Ru₃Al₂B₂ (Cmmm, No. 65)
functional: PBEsol
DOS within ~0.4 eV of E_F: 0.425 states/eV per atom

Cu2CdSnSTe3 (Cm), Bi substituting for Te (site 2 of 2), 1 in 12
functional: PBEsol
DOS within ~0.4 eV of E_F: 0.223 states/eV per atom

Co₃Cu₂ (Cm, No. 8), neutral Co vacancy (site 6 of 6), simulation box of 30 atoms
functional: r2SCAN
DOS within ~0.4 eV of E_F: 0.728 states/eV per atom
degree of spin polarisation around E_F: -62.16 %
cell spin magnetic moment: 31.9 μ_B
largest single-site spin moment (m_max): 1.997 μ_B

Ti₄AgIn₃ (Fmmm, No. 69), In-site Al (next to 4 Ag and 8 Ti), substitution level 1/12
functional: r2SCAN
DOS within ~0.4 eV of E_F: 0.962 states/eV per atom

Ta₂IrGa₃ (P6₃/mmc, No. 194), neutral Ir vacancy, simulation box of 36 atoms
functional: r2SCAN
remark: doubtful: the average over energy may be far from the value at the Fermi level itself, and can even change the other way
DOS within ~0.4 eV of E_F: 0.473 states/eV per atom

Cu₉Al₂In (Immm, No. 71)
functional: vdW-DF3-opt2
DOS within ~0.4 eV of E_F: 0.262 states/eV per atom

SnSi₅CGe₅ (Cm, No. 8), neutral Ge antisite on the Si site (site 5 of 5), simulation box of 36 atoms
functional: r2SCAN
DOS within ~0.4 eV of E_F: 0.077 states/eV per atom

Pd₃SeSTe₄ (Cm, No. 8), Te-site Sb (site 1 of 4), substitution level 1/12
functional: vdW-DF2
DOS within ~0.4 eV of E_F: 0.551 states/eV per atom

La₃HfSb₅ (P6₃/mcm, No. 193), La-site Zr, substitution level 1/12
functional: HSE06
remark: doubtful: the average over energy may be far from the value at the Fermi level itself, and can even change the other way
DOS within ~0.4 eV of E_F: 0.244 states/eV per atom

Mg₂CoZn₃ (R3̄m, No. 166)
functional: WC
DOS within ~0.4 eV of E_F: 0.461 states/eV per atom

Be₁₂Pd (I4/mmm, No. 139), Pd-site Ni, substitution level 1/4
functional: r2SCAN+rVV10
DOS within ~0.4 eV of E_F: 0.158 states/eV per atom

TiTaCr₄ (F4̄3m, No. 216), neutral Cr vacancy, simulation box of 24 atoms
functional: optPBE-vdW
DOS within ~0.4 eV of E_F: 0.898 states/eV per atom

CdMo₁₁Ir₄ (P1, No. 1), intermediate defect pair
functional: HSEsol
DOS within ~0.4 eV of E_F: 0.715 states/eV per atom

Rh₂Ni₅Al₇ (P2/m, No. 10), neutral Al vacancy (site 1 of 4), simulation box of 28 atoms
functional: HSE06
DOS within ~0.4 eV of E_F: 0.344 states/eV per atom

PdZn₅ (P6̄2m, No. 189), neutral Zn vacancy (next to 2 Pd and 10 Zn), simulation box of 36 atoms
functional: r2SCAN
DOS within ~0.4 eV of E_F: 0.263 states/eV per atom

Y5ScPt6 (C2/m), neutral Y vacancy (next to 8 Pt, 2 Sc and 4 Y), 24-atom cell
functional: OFR2
DOS within ~0.4 eV of E_F: 0.586 states/eV per atom